Crystal, Theory, Work of separation [J/m²], Shortest distance across [Å], Interface dipole [eV]
P21/m V2O5(001) on P63/mmc MoTe2(0001), r2SCAN+rVV10, 0.343, 3.16, 2.42